Computed values

| crystal | system | functional | remark | relative lowering of the 300 K lattice thermal conductivity [%] | defect contribution to the thermal resistivity at 300 K [m K/kW] |
|---|---|---|---|---|---|
| 4H-CSi | substitutional Li on the Si site (LiSi), 4H phase, silicon k position, q = -3, 1×10²⁶ defects/m³, orientation-averaged, no scattering by free electrons or holes | HSE06 (partly with r²SCAN force constants) + T-matrix and Boltzmann transport | the same calculation in r2SCAN missed its lab check on dopants that give free carriers; the defect's scattering is probably a little low | 37 | 1.3 |